Computed values

B3LYP-D4/C-PCM predicts that the intermediate in the aqueous cleavage of the Sn-O bond of Sn(OH)3-OSn(OH)3 (a cluster model of SnO2) by NH2OH (by its O) (3 further explicit waters, etchant at 1 mol/L, a path on which the metal first binds the new group; at this point: with the bond whole and a new group other than water on the metal) has an internuclear distance of the scissile Sn–O bond to the leaving group of 2.137 angstrom.